Computed values

gaseous OsF5, name: osmium pentafluoride
functional: ωB97X-D3(BJ)
shortest Os-F distance (center to ligand): 1.810 Å
longest Os-F distance (center to ligand): 1.858 Å
smallest F-Os-F angle: 89 degrees
largest F-Os-F angle: 165 degrees